Calculated properties

| formula | space group | system | method | formation energy [eV] |
|---|---|---|---|---|
| monoclinic YKRb2F6 | - | V_Y (q = 0), supercell size: 40 atoms, reference: pure elements | PET-OMat-S (machine-learned potential) | 17.9 |
| Ga3CuBa2Ge4 | P-4m2, no. 115 | Ge_i (q = 0), supercell size: 30 atoms, reference: pure elements | r²SCAN | 1.7 |